compound, symmetry, functional, remark, result
La2FePt3As4, P-4m2, r²SCAN, -, partial DOS of La 5d states at E_F per eV and La atom 0.47; partial DOS of La 4f states at E_F per eV and La atom 0.10; partial DOS of Fe 3d states at E_F per eV and Fe atom 1.35; partial DOS of Pt 5d states at E_F per eV and Pt atom 0.23; partial DOS of As 4s states at E_F per eV and As atom 0.033; partial DOS of As 4p states at E_F per eV and As atom 0.24
tetragonal Pd₅SnP, "P4/mmm, tetragonal", r²SCAN, "metallic, and in good metals electrons carry most of the heat", electronic thermal conductivity from the Wiedemann–Franz law at 300 K 36 W m⁻¹ K⁻¹; K/G 3.89; longitudinal elastic wave velocity (v_l) 4.71 km s⁻¹; transverse acoustic velocity 2.06 km s⁻¹; v_m 2.33 km s⁻¹; Debye temperature θ_D 277 K; minimum lattice thermal conductivity κ_min 0.79 W m⁻¹ K⁻¹
orthorhombic LiHfSbS₄, "Imma, orthorhombic", r2SCAN+SOC, -, VB spin splitting 0.00 meV; linear spin-splitting coefficient for holes 0.00 eV Å; conduction-band spin splitting 0.00 meV; coefficient α of the linear-in-k spin splitting in the conduction band 0.00 eV Å
rhombohedral Ba₄Ru₃NbO₁₂, "R3̄m, rhombohedral", r²SCAN, -, distance between the nearest niobium and oxygen atoms 1.99 Å; distance between the nearest ruthenium and oxygen atoms 2.00 Å; distance between the nearest barium and oxygen atoms 2.78 Å